Q: What does r²SCAN+SOC give for CuHg2AlTe4 (space group I-42m) (remark: doubtful: the gap is so narrow that the bands may be inverted)?
A: The hole mass (harmonic mean over directions) is 0.067 m_e.

Q: What does PET-OMAD-S (machine-learned potential) give for CaScCuTe3 (space group Cmcm)?
A: The volume is 25.4 Å³ per atom.